DFT results

| Formula | Case | Functional | Remark | Result |
|---|---|---|---|---|
| an isolated pair of neutral Si and Xe atoms | lowest electronic state found, classical scattering by the repulsive part of the potential, Xe striking Si at rest, by laboratory energy | scalar-relativistic r2SCAN | not checked against measurements | nuclear stopping cross section (at 567 eV) 764 eV Å²; nuclear stopping cross section (at 1702 eV) 1290 eV Å²; nuclear stopping cross section (at 5675 eV) 2130 eV Å²; nuclear stopping cross section (at 17025 eV) 3000 eV Å² |
| pair of neutral Mg and Ca atoms in vacuum | lowest electronic state found, classical scattering by the repulsive part of the potential, Mg striking Ca at rest, by laboratory energy | scalar-relativistic r2SCAN | not checked against measurements | nuclear stopping cross section (at 161 eV) 244 eV Å²; nuclear stopping cross section (at 482 eV) 368 eV Å²; nuclear stopping cross section (at 1606 eV) 545 eV Å²; nuclear stopping cross section (at 4819 eV) 691 eV Å² |